Formula; Space group; Theory; Colour parameter L*; CIELAB a*; Colour coordinate b*; CIELAB chroma C*
orthorhombic Sc2Mg2Hf3; Cmmm; r2SCAN; 82; 2; 6; 7